Simulation summary

Formula; Space group; System; Functional; Remark; Result
monoclinic BeZn2CdSeTe3; Cm; -; HISS; -; CBM effective mass 0.20 mₑ
hexagonal Mg3Ru2PtSn3; P-62m; -; BEEF-vdW; doubtful; electronic DOS in a window of about ±0.2 eV centered on the Fermi energy 0.498 states/eV per atom
hexagonal YZr3(0001) surface; P63/mmc; 7.8 Å thick film; DFT (PBEsol); -; E_surf 1.59 J/m^2
trigonal TaMoSSe3; P3m1; neutral vacancy on the tantalum sublattice (next to 3 S and 3 Se), supercell of 48 atoms; r²SCAN-L; -; electronic DOS in a window of about ±0.4 eV centered on the Fermi energy 0.291 states/eV per atom